First-principles data

free-standing (101) slab of polar orthorhombic (Pca21) HfO2 with 8 cation layers, polar axis: c, surface substitution: one O by 2 Cl, substitutions per face: 1, cell area: 36 Å²; r2SCAN+rVV10 (remark: not checked against measurements; it may have no barrier to the lower form; only metastable); mean nearest-neighbor cation–anion distance in cation layer 7 from the polarization's positive face 2.109 angstrom; mean nearest-neighbor cation–anion distance in cation layer 8 from the polarization's positive face 2.168 angstrom